At the r2SCAN meta-GGA level, hexagonal MnSe$_{8}$V$_{3}$ (space group P6$_{3}$mc) shows a logarithmic volume derivative of the magnetic moment of 1.07 and a bulk modulus of elasticity of 42.6 GPa.

According to r2SCAN meta-GGA, hexagonal B$_{2}$La$_{3}$Ni$_{13}$ (space group P6/mmm) has a logarithmic volume derivative of the magnetic moment of 2.42 and a bulk modulus of elasticity of 150 GPa.